DFT (PBE) run on PaN (space group Fm-3m), (111) surface plane finished: surface energy = 2.1 J/m²
r²SCAN+rVV10 run on B19 AuTi, (001) surface plane finished: surface energy = 1.9 J/m²
DFT (r2SCAN) run on Sn2AgY5 (space group Cmcm), (100) surface plane finished: surface energy = 1.1 J/m²
DFT (PBE) run on Mo4BaP4 (space group Cmmm), (100) surface plane, alternative termination finished: surface energy = 0.7 J/m²
r²SCAN+rVV10 run on AuThAs (space group P4/nmm), (110) surface plane finished: surface energy = 1.1 J/m²
DFT (r2SCAN) run on Ba12Ni7 (space group R-3m), (10-10) surface (remark: perhaps lowered by a distortion) finished: surface energy = 0.3 J/m²
DFT (r2SCAN) run on MnWB (space group Pnma), (111) surface plane finished: surface energy = 3.6 J/m²
DFT (r2SCAN) run on CuNd2BaO5 (space group P4/mbm), (211) surface plane (remark: may be polar) finished: surface energy = 1.3 J/m²